Computed values

According to r2SCAN, the (100) TmNiC₂ surface (Amm2) (outermost layer Tm, subsurface NiC₂) has a work function of 3.9 eV.
According to HSE06, Li2ThCl8 (C2/m) has a theoretical layer band gap of 4.17 eV.
At the r2SCAN with HSE06 band edges level, Si vacancy in diamond cubic Si (Fd-3m) (remark: In silicon so small a cell misses the pairing of the vacancy's bonds, so +1 comes out stable, which it isn't, and in r2SCAN the levels were 0.4 eV off) shows a unpaired electrons (charge +1) of 1, a unpaired electrons (charge 0) of 0.00 and a unpaired electrons (charge -1) of 1.
At the r2SCAN+rVV10 level, the (110) surface of Ba6Bi3O (Cmc21) (ending in Ba over Bi and Ba) shows a surface energy of 0.5 J/m2.
According to r2SCAN+rVV10, the (110) surface of NdBi (Fm-3m) (ending in NdBi over NdBi) has a tensile surface stress averaged over directions of 1.0 N/m.
At the r2SCAN level, the (101̄0) CaNi₂Si surface (P6₃/mmc) (outermost layer a half layer of Si, subsurface CaNi₂) shows a work function of 4.0 eV.
According to r2SCAN, the (001) surface of wadsleyite (Mg2SiO4) (Imma) (ending in half a plane of Mg4O4 over 2 O) has a theoretical gap at face of 4.15 eV.
According to HSE06, a configurationally random alloy of W(Te₁₋ₓSeₓ)₂ (x = 0.25) (P6₃/mmc) has a theoretical band gap of 1.3 eV.
According to HSE06, C₈H₈CoN₄O₂S₂ (P2₁/c) has a theoretical layer band gap of 2.61 eV.
According to HSE06, the (101̄1) BaRu₂O₆ surface (P3̄1m) (outermost layer 2 O, subsurface Ru, from the bulk band edges) has an electron affinity of 4.5 eV.
According to r2SCAN+U, the (Fe_Si + Si_Fe) defect complex in Ba₃Fe₃NbSi₂O₁₄ (P321) (charge: 0) has an energy to exchange two nearby atoms of 0.67 eV.
According to r2SCAN, the (110) Y₃Ir₂ surface (I4/mcm) (outermost layer Ir, subsurface 4 Y) has a work function of 3.1 eV.
According to r2SCAN, the (001) surface of ScZr5N6 (C2/m) (ending in half a plane of ScZr2 over 3 N) has a tensile surface stress averaged over directions of 0.2 N/m.
At the r2SCAN level, dilute O(C) in LaB₂C₂ (P4/mbm) (remark: with a chemical potential of -0.46 eV for the replaced atom) shows a heat of solution from its element of -2.00 eV.
According to r2SCAN, the (112) La₂PdAu₃Ge₄ surface (P4mm) (outermost layer a half layer of Au, subsurface PdGe and, on the other side, outermost layer a half layer of Au, subsurface Ge) has a mean surface energy of 1.02 J/m² and a mean tensile surface stress averaged over directions of 1.3 N/m.
According to r2SCAN+U, a configurationally random alloy of NiₓMn₁₋ₓTiO₃ (x = 0.25) (R3̄) has a formation energy of -2.7 eV/atom.
At the r2SCAN+rVV10 level, the (001) face of potassium oxopentachlororhenate(V) (K₂ReOCl₅) (Pnma) (outermost layer Cl, subsurface O, Cl and Cl) shows a filled surface states above valence top of 0.16 eV and a tensile surface stress averaged over directions of 0.0 N/m.
At the HSE06 level, N(Se) in La₄Si₂O₇Se₃ (I4₁/amd) (on the 4b lattice site at 0, 0.25, 0.38) (remark: further charges may be stable) shows a transition level above valence band (0/-1) of 0.51 eV and a transition level below conduction band (0/-1) of 2.82 eV.
At the r2SCAN+rVV10 level, SrB₂H₆ (R3m) shows an exfoliation energy of 12.0 meV/Å², an exfoliation energy of 24 meV/atom, a layer ionisation energy of 6.84 eV, a layer electron affinity of 1.68 eV and a layer thickness between outermost nuclei of 2.79 Å.
At the r2SCAN level, the (101̄1) face of strontium digallide (SrGa₂) (P6/mmm) (outermost layer Ga, subsurface Sr) shows a surface energy of 0.8 J/m2.
At the DD-RSH-CAM level, S on Sb's site in Sb2S3 (C2/m) (site 4i at 0.01 0 0.29) shows a transition level above valence band (+1/-1) of 0.68 eV and a transition level below conduction band (+1/-1) of 1.15 eV.
At the HSE06 level, O on As's site next to a vacancy of As in zinc-blende GaAs (F-43m) (remark: O_As–v_As(-2) can rearrange into a lower defect; the host may rearrange around O_As–v_As(-2); O_As–v_As can rearrange into a lower defect) shows a metastable transition level above valence band (-1/-2) of 1.12 eV and a metastable transition level below conduction band (-1/-2) of 0.23 eV.
According to HSE06, the (010) Ga₃Al₂P₃S₃ surface (Pmm2) (outermost layer GaP, subsurface GaP and GaP, from the bulk band edges) has an electron affinity of 3.2 eV.
According to r2SCAN+rVV10 with HSE06 band edges, Bi on I's site in Sr4BiI5 (C2/m) (site 2c at 0 0 0.5, in the growth that favours it most) has a formation energy with Fermi level in mid gap of 1.25 eV.